| formula | space group | case | theory | remark | result | measured |
|---|---|---|---|---|---|---|
| cubic strontium titanium oxide | Pm-3m | - | r²SCAN with spin-orbit coupling | - | electronic band gap E<sub>g</sub> at the r²SCAN+SOC level 2.26 eV | band gap = 3.3 eV (perovskite) |
| Pt<sub>3</sub>Co<sub>8</sub> | C2/m | - | r²SCAN+rVV10 | - | site magnetic moment (max.) 2.08 μB; saturation magnetisation μ_0M_s 1.44 T; magnitude of the spin polarisation of the Fermi-level density of states 71 %; energy of the lowest non-ferromagnetic order relative to the ferromagnetic state 66 meV per magnetic atom | - |
| AuPd<sub>8</sub>Te<sub>2</sub> | Pnma | wavelength: 633, thickness: 10 | r²SCAN, from the optical spectrum | - | plasma frequency of the Drude term 3.36 eV | - |
| NiNbSi<sub>2</sub> | P4/nmm | - | r²SCAN | the magnetic order is undecided | net magnetic moment μ 0.00 μ_B/atom | - |